Calculations on BaPbF$_{6}$ (R$\bar{3}$m) with r2SCAN meta-GGA yield a bulk modulus B of 54 GPa.